Crystal, Case, Method, Magnitude of the transition state's imaginary frequency (rigid slab) [cm-1]
reaction Pt(CH3C(O)CHC(CH2)O)(acac)* → Pt(acac)* + CH3C(O)CHC(CH2)O* on Si-terminated PtSi(011) (axes b < a < c), acac: acetylacetonate, rev-vdW-DF2, 29